r²SCAN+rVV10//rev-vdW-DF2 gives O3 adsorbed on the Ru(0001) surface precovered with 5.9 × 10^14 Cl atoms/cm² (1.02 nm² surface supercell) (remark: the same calculation in rev-vdW-DF2 missed its lab check on clean surfaces; an adsorbed state may be short-lived; it may split as it lands) an adsorption energy (negative if bound) of -3.09 eV. RPBE//rev-vdW-DF2 predicts that Ni(Me-amd)2 adsorbed on Al/Ni-terminated NiAl(110) precovered with 4.9 CN per nm² (1.64 nm² cell, Me-amd: N,N'-dimethylacetamidinate) (remark: the same calculation in rev-vdW-DF2 missed its lab check on clean surfaces) has an adsorption energy (negative if bound) of -0.74 eV and a change in adsorption energy from the clean surface (positive if weaker) of 0.24 eV. RPBE//rev-vdW-DF2 gives Ru(acac)2(CO)2 adsorbed on Al-terminated RuAl(100) precovered with 2.5 CH3 per nm² (1.61 nm² cell, acac: acetylacetonate) (remark: the same calculation in rev-vdW-DF2 missed its lab check on clean surfaces) an adsorption energy (negative if bound) of -1.70 eV and a change in adsorption energy from the clean surface (positive if weaker) of 0.50 eV. optB88-vdW//rev-vdW-DF2 gives Al(C2H5)2I adsorbed on Al/Cu-terminated θ-CuAl2(101) (remark: the same calculation in rev-vdW-DF2 missed its lab check; a bond is so stretched that an adsorbate may be little more than its pieces) an adsorption energy (negative if bound) of -1.73 eV and a formation energy (against Al(s), CH4(g), HI(g) and H2(g)) of -0.11 eV.